First-principles data

compound & space group & case & method & unit cell dimension a [angstrom] & unit-cell edge length c [angstrom] & mass per unit volume [g/cm^3] & mean NN distance [angstrom] & shortest Fe–neighbor distance in the first coordination shell [angstrom] & largest Fe–ligand distance in the first coordination shell [angstrom] \\
\hline
FeCuN & P4/nmm & at 4 GPa & r²SCAN & 2.813 & 7.649 & 7.321 & 1.974 & 1.989 & 2.192 \\